DFT results

Task: estimate the hybrid DFT (HSE06) result for TlNiAsBr₆ in P312.
Answer: calculated direct gap E_g^dir 3.03 eV and calculated band gap with SOC 2.78 eV

Q: What does DFT (r2SCAN) give for Ca2LaNi4Ga2 in C2/m?
A: The width of the energy range where the principal components of Re ε differ in sign is 0.00 eV and the mean imaginary dielectric constant ε₂ due to interband transitions at wavelengths of 800 to 2500 nm is 32.

Q: What does DFT (r2SCAN) give for the lanthanum nickel silver phosphide La₂Ni₄AgP₃ in P-4m2?
A: The ε′(633 nm) is 5.1 and the absorptive part ε_2 of the complex permittivity for 633 nm light is 15.

Q: What does r²SCAN+rVV10 give for PdO2 in Cmce?
A: The m*_e (∥ layers) is 0.81 m₀, the density of states effective mass for electrons is 2.6 m₀, the effective density of states in the conduction band at 300 K is 1.1e+20 cm^-3, the energy difference between the first and second conduction bands is 0.58 eV, the effective hole mass is 4.1 m₀ and the in-plane hole effective mass is 3.5 m₀.

Q: What does DFT (r2SCAN) give for SrNpF6 in Fm-3m?
A: The net magnetization is 0.18 T.

Task: estimate the DFT (r2SCAN) result for the zinc platinum oxide Zn₂PtO₄ in Imma.
Answer: calculated E_gap 1.00 eV

Task: estimate the r²SCAN+rVV10 result for the 121Sb Mössbauer spectrum of Sr4AlSb4 in P42/nmc.
Answer: δ_IS (Sb, rel. to InSb) 0.94 mm/s, quadrupolar coupling constant at the Sb nucleus -6.10 mm/s, main component V_zz of the EFG tensor at Sb 13.9 ×10²¹ V/m² and EFG asymmetry (Sb) 0.34

Q: What does r²SCAN+rVV10 shifted to the HSE06 gap give for K4CaU3S12 in Im-3m?
A: The zero-frequency electronic refractive index is 2.94, the electronic dielectric constant is 8.63, the 589 nm refractive index is 2.17, the direct optical absorption onset E_onset at 1 μm⁻¹ is 1.29 eV, the calculated blueshift of the absorption onset from the bandgap is 0.03 eV and the direct optical absorption onset E_onset at 10 μm⁻¹ is 1.38 eV.

Q: What does r²SCAN+rVV10 give for the potassium terbium telluride KTbTe₄ in P4/nbm?
A: The VB1–VB2 splitting is 0.74 eV.

Q: What does r²SCAN+rVV10 give for Ba₆N₃Se in P2₁/m?
A: The Drude plasma energy ħΩ_p is 0.97 eV, the v_F,rms is 3.40 ×10⁵ m/s, the λ × ρ_0 is 182 ×10⁻¹⁶ Ω m², the ħω_p,min is 0.27 eV, the maximum plasma frequency is 1.61 eV and the electrical resistivity times electron mean free path (ρ·λ) for transport along the best axis is 68.1 ×10⁻¹⁶ Ω m².

Q: What does DFT (r2SCAN) give for the lanthanum nickel gold phosphide La₂Ni₄AuP₃ in P-4m2?
A: The main component V_zz of the EFG tensor at La is 1.05 ×10²¹ V/m², the EFG asymmetry (La) is 0.25, the size of the La NMR quadrupolar coupling C_Q is 5.22 MHz and the highest nuclear quadrupole resonance frequency of lanthanum is 1.11 MHz.

Q: What does DFT (r2SCAN) give for Y₄AuC₂S in P-6m2?
A: The ħω_p (intraband, unscreened) is 2.24 eV, the minimum Drude plasma frequency over polarization directions is 1.28 eV, the energy of the lowest-lying plasmon is 12.95 eV, the solar-weighted absorptance of an optically thick sample is 60 %, the luminous transmittance of a 10 nm thick film is 26 % and the width of the energy range where the principal components of Re ε differ in sign is 0.00 eV.